Calculations on the reaction CH3CH2CH2CH* → CH3CH2CH2C* + H* on Si-terminated ZrSi2(021) (axes c < a < b) with r2SCAN+rVV10//rev-vdW-DF2 (remark: the same calculation in rev-vdW-DF2 missed its lab check) yield an Ea from the adsorbed reactant of 0.86 eV. With optB88-vdW//rev-vdW-DF2, we obtain for CH2C(CH)NC(CH3)NC(CH2)CH2 dissociation into CH2C(CH2)NC(CH3)NCCH2 and CH on the Ni-terminated (100) surface of δ-Ni2Si (lattice axes b < a < c) (remark: the same calculation in rev-vdW-DF2 missed its lab check) an Ea from the adsorbed reactant of 1.44 eV. Calculations on Co(CH2CHCH)(CO)3(a) → Co(CO)3(a) + CH2CHCH(a), CoAl(110), Al/Co termination with RPBE//rev-vdW-DF2 (remark: the program warned about an electronic state) yield an Ea from the adsorbed reactant of 0.04 eV. With rev-vdW-DF2, we obtain for SiHCl* -> SiCl* + H* on RhSi(011) with the MnP structure, Si-terminated, in the b < a < c setting (remark: this method missed its lab check) an Ea from the adsorbed reactant of 0.49 eV. Calculations on the reaction Mo(CH2CHCH2)Cp(CO)* → Mo(CH2CHCH2)(Cp)* + CO* on Mo(111) with rev-vdW-DF2 (remark: this method missed its lab check) yield an Ea from the adsorbed reactant of 0.02 eV. With RPBE//rev-vdW-DF2, we obtain for the reaction Ir(chd)* → Ir* + chd* on Ir(211) (chd: 1,3-cyclohexadiene) (remark: the barrier may be far too high, as the path may not begin at the reactant's lowest pose; DFT didn't follow the whole path) an Ea from the adsorbed reactant of 0.63 eV. Calculations on the reaction Ru(CH2CHCHCH2)(PhEt)* → Ru(cyclo[C(CHCH3)CHCHCHCHCH])(CH2CHCHCH2)* + H* on Ru(0001) precovered with 7.5 NH per nm² (1.59 nm² cell, PhEt: ethylbenzene) with r2SCAN+rVV10//rev-vdW-DF2 (remark: the same calculation in rev-vdW-DF2 missed its lab check on clean surfaces' barriers) yield an Ea from the adsorbed reactant of 0.75 eV, an ETS − E(gas-phase reactant) of -0.84 eV and an ETS(covered) − ETS(clean), both relative to the gas phase of 2.61 eV. Calculations on the reaction SiH3CH3* → CH3* + SiH3* on Si-terminated C54-TiSi2(111) with RPBE//rev-vdW-DF2 (remark: the reactant is unbound in this method, so this means little) yield an Ea from the adsorbed reactant of 0.86 eV.